Simulation summary

1. Sb2OSSe (space group C2/m): SevenNet-0+D3(BJ) (machine-learned potential) energy of formation -0.67 eV/atom